{"compound": "(31-44) twin boundary in hcp Ti", "method": "RPBE", "remark": "not checked against measurements; may depend on the cell's size", "work of separation into two free surfaces [J/m²]": 2.98}
{"compound": "interlayer of chlorine (8.2 atoms/nm²) sandwiched between Si-terminated (111) surfaces of fluorite-structure CoSi2", "system": "listed from the bottom up, close-packed rows parallel, the two leads aligned", "method": "r2SCAN meta-GGA", "remark": "this method missed its lab check; an idealized interface; a lead's crystal is distorted beside the interface; a small or negative work is unsure; a lower structure may exist", "W_sep,min [J/m²]": 0.11}